Calculations on Ag2ZnSnS2Te2 [Aem2] with PBEsol yield a calculated density of 5.645 g/cc, a nearest-neighbor distance averaged over all atoms of 2.465 angstrom, a cell parameter a of 8.442 angstrom, a b-axis length of 8.706 angstrom and a lattice parameter c of 11.51 angstrom.
Calculations on V3Ti2Se7Te3 [P3m1] with r2SCAN+rVV10 yield a calculated density of 5.739 g/cc, a nearest-neighbor distance averaged over all atoms of 2.563 angstrom, a cell parameter a of 3.549 angstrom, a lattice parameter c of 31.42 angstrom and an average distance from the V site to its 6 nearest neighbors of 2.582 angstrom.